First-principles data

According to B2GP-PLYP-D3(BJ)//ωB97X-D3(BJ), gaseous Ru(C6H6)(C4H6) (name: (benzene)(butadiene)ruthenium) (remark: not checked against measurements; the ion is at best metastable) has an AEA of -0.74 eV and an E(neutral) − E(anion) at the anion's equilibrium geometry of 0.08 eV.